Computed values

Within GGA-PBEsol, BaZnO2 [P3121] is found to have an electron band mass of 0.37 m₀. Within r²SCAN, Fe3Ir [P63/mmc] (+1.5% biaxial strain in the (0001) plane) is found to have an εzz (z normal to the (0001) plane) of -0.820 %. Within HSE06, CsNaOsO₄ [I-4, no. 82] (+2% [001] uniaxial strain) is found to have a unit-cell edge length a of 6.398 Å, a lattice constant c of 8.278 Å, a volumetric mass density of 4.019 g/cc, an average nearest-neighbor distance ⟨dNN⟩ of 2.069 Å, a minimum distance from O to its nearest neighbors of 1.779 Å and a longest O–neighbour distance in the first coordination sphere of 1.779 Å. PtNi₄ [I4/mmm, no. 139] was studied in HSE06 (remark: doubtful: it includes the strain energy of another functional's geometry), where its ΔHf equals -0.13 eV per atom. In the lab, Mn3Ir (Pm-3m) shows an ordered moment of 2.6 μB (L12 (AuCu3 type), for Mn). Mn₃Ir [Pm-3m, no. 221] was studied in GGA-PBEsol, where its density of electronic states g(E) within roughly 0.2 eV on either side of the Fermi level equals 1.423 states/eV per atom, its avg. Fermi velocity vF equals 3.322 10⁵ m/s, its spin polarization near the Fermi level equals 7.59 % and its largest atomic spin magnetic moment equals 0.288 μB. Na₂Nb₂Se₃Te [P3m1, no. 156] was studied in DD-r2SCANH, where its theoretical band gap equals 0.99 eV. RbBe₄As₂P [C2/m, no. 12] was studied in HSE06, where its theoretical band gap equals 0.65 eV. Sr2CaRuO6 [I4/m] (-2.4% biaxial strain in the (001) plane, other dimensions held) was studied in GGA-PBEsol, where its density of electronic states g(E) within roughly 0.2 eV on either side of the Fermi level equals 0.374 states/eV per atom, its spin polarization near the Fermi level equals 76.87 %, its largest atomic spin magnetic moment equals 1.224 μB, its energy relative to the unstrained structure equals 14.15 meV per atom and its mean in-plane stress (negative in compression) equals -7.126 GPa. Within r²SCAN, Mg₃ZnS₃Te [Pm, no. 6] is found to have a median optical excitation energy of 6.639 eV. Within DSH, CO2 [R-3c] (at 3 GPa) is found to have a theoretical band gap of 11.93 eV. LaCo [P6₃/mmc, no. 194] (+1% equibiaxial strain in (0001)) was studied in GGA-PBEsol, where its volume per atom equals 21.8 Å3/atom. Within r²SCAN, Au₂Ge [Fm-3m, no. 225] (lattice fixed to that of Au₂Si) is found to have an average nearest-neighbor distance ⟨dNN⟩ of 2.591 Å and an average distance from the Ge site to its 8 nearest neighbors of 2.591 Å. V3Ta2Al [P4/mmm] (on the lattice of V3W2Al) was studied in HSE06, where its incompressibility equals 227 GPa. Within PET-OMat-S (machine-learned potential), MgNbFeAl [F-43m] (on the lattice of MgNbRuAl) is found to have a vL (polycrystal) of 5.609 km/s, a transverse sound velocity vt of the polycrystalline aggregate of 2.850 km/s and a ΘD (elastic) of 378.7 K. Within MACE-MPA-0 (machine-learned potential), Cu₂ZnSiO₄ [C2/m, no. 12] (remark: without LO-TO splitting) is found to have a highest phonon wavenumber at q = 0 (without LO–TO splitting) of 716 cm⁻¹. Ru₂PtNiAl₄ [P4mm, no. 99] (lattice fixed to that of Ru₂CoNiAl₄) was studied in LDA, where its density of electronic states g(E) within roughly 0.2 eV on either side of the Fermi level equals 0.375 states/eV per atom.